DFT results

r2SCAN predicts that YCoP (yttrium cobalt phosphide) (space group P6$_{3}$/mmc, hexagonal) has an energy of formation of -1.1 eV/atom.
r2SCAN gives BaIn2Sn2 (space group I4/mmm) an energy of formation of -0.4 eV/atom.
r2SCAN shifted to the HSE06 gap predicts that LiAlAs$_{2}$O$_{7}$ (space group C2, monoclinic) has an onset of direct absorption at 1 per μm of 5.85 eV, a calculated onset above band gap of 0.27 eV, an onset of direct absorption at 10 per μm of 6.64 eV, a direct absorption at 589 nm of 0.00 per μm and an efficiency of an ideal solar cell 0.5 μm thick by direct absorption of 0.0 %.
r2SCAN+U predicts that CaLa$_{2}$MnO$_{6}$ (calcium lanthanum manganese oxide) (space group R-3, rhombohedral) has a mean Bader basin volume (Ca) of 10.4 Å³, a mean Bader basin volume (La) of 18.5 Å³, a mean Bader basin volume (Mn) of 6.5 Å³ and a mean Bader basin volume (O) of 12.8 Å³.
r2SCAN+rVV10 shifted to the HSE06 gap gives YZnPS (space group R-3m) a calculated onset above band gap of 0.92 eV, an onset of direct absorption at 10 per μm of 3.04 eV, a direct absorption at 589 nm of 0.018 per μm and an efficiency of an ideal solar cell 0.5 μm thick by direct absorption of 6.1 %.
r2SCAN predicts that Sc6In2BO (space group Fm-3m) has an electrons per atom (filled shells, B 2p) of 2.8, a band centre from the Fermi level (filled shells, B 2p) of -1.87 eV, an electrons per atom (filled shells, O 2p) of 5.0 and a band centre from the Fermi level (filled shells, O 2p) of -6.56 eV.
r2SCAN gives Ba$_{2}$SrSn$_{2}$O$_{7}$ (barium strontium tin oxide) (space group I4/mmm, tetragonal) a distance to the next valence band of 0.00 eV.
r2SCAN predicts that ordered Hf$_{0.25}$Zr$_{0.5}$Ti$_{0.25}$ (space group I-4m2, tetragonal) has a net moment of 0.1 μB/atom.